DFT results

Q: What does r2SCAN+rVV10 give for RbTl3(TeO3)2 in P63/m?
A: The net magnetic moment is 0.0 μB per atom.

Q: What does GGA-PBEsol give for Mg2Ti3C2O3 in R-3m?
A: The net magnetic moment is 0.0 μB per atom.

Q: What does LDA give for TaS2 in P63/mmc?
A: The net magnetic moment is 0.0 μB per atom.

Task: estimate the r²SCAN result for Os2TcZr3 in Immm.
Answer: net magnetic moment 0.0 μB per atom